## InSb₂S₄Cl (C2/m, No. 12)
r²SCAN + SOC results
undoped Seebeck coefficient with scattering by density of states (900 K): -907 μV/K